When tetragonal BeCd<sub>3</sub>S<sub>4</sub> (space group I-42m, No. 121) (ε_[110] = +1%, uniaxial) is calculated with PBEsol0, the calculated E<sub>g</sub> (direct) is 3.214 eV.
When WMo2Se4Te2 (space group P3m1) (+3.6% uniaxial strain along [11-20]) is calculated with HSE06+D3, the calculated E<sub>g</sub> (direct) is 0.906 eV, the direction-averaged hole mass m<sub>h</sub> (harmonic mean) is 0.619 m0, the elastic strain energy is 13.35 meV/atom and the uniaxial tensile stress (negative in compression) is 5.234 GPa.
When rhombohedral NaZnSeH (space group R-3m, No. 166) is calculated with mBJ, the calculated E<sub>g</sub> (direct) is 3.866 eV.
We ran DFT-HSE06 on monoclinic Cd<sub>2</sub>Sn<sub>3</sub>O<sub>8</sub> (space group C2/m, No. 12) and found that its calculated E<sub>g</sub> (direct) is 2.882 eV.
We ran B3LYP on tetragonal La<sub>2</sub>BiAlO<sub>6</sub> (space group I4/m, No. 87) and found that its calculated E<sub>g</sub> (direct) is 4.242 eV and its median of the energy distribution of optical transitions is 8.947 eV.
We ran r2SCAN+D3(BJ) on HgO (space group P3221) (+1.5% biaxial strain in the (10-10) plane, other dimensions held) and found that its calculated E<sub>g</sub> (direct) is 1.628 eV.
We ran DFT-PBEsol on PtN2 (space group Pa-3) (-1.6% biaxial strain in the (001) plane) and found that its calculated E<sub>g</sub> (direct) is 1.931 eV.
We ran HISS on rhombohedral GaIn<sub>3</sub>AlN<sub>5</sub> (space group R3m, No. 160) (ε_[11-20] = -0.75%, uniaxial) and found that its calculated E<sub>g</sub> (direct) is 1.840 eV.
We ran r2SCAN+SOC on monoclinic La<sub>2</sub>SiO<sub>5</sub> (space group C2/c, No. 15) ((001)-plane biaxial strain: +3%, cell clamped out of plane) and found that its calculated E<sub>g</sub> (direct) is 4.415 eV.
When rhombohedral Al<sub>2</sub>PAs (space group R3m, No. 160) is calculated with DSH, the calculated E<sub>g</sub> (direct) is 3.129 eV.
We ran DFT-HSE06 on triclinic SrCaTi<sub>4</sub>O<sub>10</sub> (space group P1, No. 1) and found that its calculated E<sub>g</sub> (direct) is 4.760 eV.
We ran r2SCANh on monoclinic SrGe<sub>5</sub>Te<sub>6</sub> (space group C2/m, No. 12) (fixed SrSn<sub>5</sub>Te<sub>6</sub> cell) and found that its calculated E<sub>g</sub> (direct) is 1.292 eV.